{"formula": "solid C7H21B3ClN5 (SMILES CN(C)B1N(C)B(Cl)N(C)B(N(C)C)N1C)", "case": "molecular crystal, space group P21/c, 4 formula units per primitive cell", "xc": "r2SCAN+rVV10//rev-vdW-DF2", "remark": "the same calculation in rev-vdW-DF2 missed its lab check on differences between like compounds", "electronic energy change on sublimation (no vibrational terms) [kJ mol⁻¹]": 119.3, "enthalpy of sublimation at 298 K, estimated as the static sublimation energy minus 2RT [kJ mol⁻¹]": 114.4}
{"formula": "solid Y(C11H24N3)(C5H5)2 (C11H24N3 has SMILES CC(C)[N-]C(=NC(C)(C)C)NC(C)C)", "case": "molecular crystal, space group Pbca, 8 formula units per primitive cell, hypothetical packing copied from the Er analogue", "xc": "rev-vdW-DF2", "remark": "this method missed its lab check on differences between like compounds; this functional's sublimation energies depend on the pseudopotentials", "electronic energy change on sublimation (no vibrational terms) [kJ mol⁻¹]": 138.0, "enthalpy of sublimation at 298 K, estimated as the static sublimation energy minus 2RT [kJ mol⁻¹]": 133.1, "cohesive energy of the crystal relative to unrelaxed molecules [kJ mol⁻¹]": 142.4, "energy change upon gas-phase geometry optimization of a molecule extracted from the crystal [kJ mol⁻¹]": -4.4}
{"formula": "sublimation Ag3(C5BrF6N2)3(s) → Ag3(C5BrF6N2)3(g) (C5BrF6N2 has SMILES FC(F)(F)c1n[n-]c(C(F)(F)F)c1Br)", "case": "molecular solid, SG Pbca, 8 f.u./cell", "xc": "r2SCAN-D4//rev-vdW-DF2", "remark": "the same calculation in rev-vdW-DF2 missed its lab check on differences between like compounds", "electronic energy change on sublimation (no vibrational terms) [kJ mol⁻¹]": 211.4, "enthalpy of sublimation at 298 K, estimated as the static sublimation energy minus 2RT [kJ mol⁻¹]": 206.4, "DFT-D4 dispersion term in the electronic sublimation energy [kJ mol⁻¹]": 126.0}
{"formula": "solid Cr(C6H7N)(CO)3 (C6H7N has SMILES Nc1ccccc1)", "case": "crystalline molecular solid, P-1 symmetry, primitive-cell Z = 2", "xc": "PBE0-D4//rev-vdW-DF2", "remark": "the same calculation in rev-vdW-DF2 missed its lab check on differences between like compounds", "electronic energy change on sublimation (no vibrational terms) [kJ mol⁻¹]": 119.5, "solid-to-gas enthalpy change at 298 K [kJ mol⁻¹]": 113.2, "DFT-D4 dispersion term in the electronic sublimation energy [kJ mol⁻¹]": 88.3}
{"formula": "solid Be4(NO3)6O", "case": "molecular crystal, space group P3, 3 formula units per primitive cell", "xc": "r2SCAN+rVV10//rev-vdW-DF2", "remark": "the same calculation in rev-vdW-DF2 missed its lab check on differences between like compounds", "electronic energy change on sublimation (no vibrational terms) [kJ mol⁻¹]": 141.0, "solid-to-gas enthalpy change at 298 K [kJ mol⁻¹]": 136.2}
{"formula": "solid FeNi2(acac)3(hfac)4", "case": "molecular crystal, space group P21, 2 formula units per primitive cell, an ordered model of a disordered crystal", "xc": "r2SCAN-D4//rev-vdW-DF2", "remark": "the same calculation in rev-vdW-DF2 missed its lab check on differences between like compounds", "electronic energy change on sublimation (no vibrational terms) [kJ mol⁻¹]": 182.5, "enthalpy of sublimation at 298 K, estimated as the static sublimation energy minus 2RT [kJ mol⁻¹]": 177.5, "DFT-D4 dispersion term in the electronic sublimation energy [kJ mol⁻¹]": 121.7}
{"formula": "sublimation reaction 2 CdBr2(s) → Cd2Br4(g)", "case": "P63mc, layered, Z(primitive) = 2", "xc": "r2SCAN-D4//rev-vdW-DF2", "remark": "the same calculation in rev-vdW-DF2 missed its lab check on differences between like compounds", "electronic energy change on sublimation (no vibrational terms) [kJ mol⁻¹]": 244.6, "solid-to-gas enthalpy change at 298 K [kJ mol⁻¹]": 239.9}